Calculated properties

Calculations on the strontium zinc phosphide SrZn2P2 (P-3m1) with PBEsol yield a lowest zone-centre optic mode frequency (negative when imaginary) of 80.93 1/cm, a direction-averaged lattice contribution to the thermal conductivity at 300 K of 8.814 W m-1 K-1, a κph(300 K) perpendicular to the c axis of 10.26 W m-1 K-1, a lattice thermal conductivity parallel to c (300 K) of 5.927 W m-1 K-1 and a directionally averaged lattice thermal conductivity at 300 K without isotope scattering of 9.339 W m-1 K-1.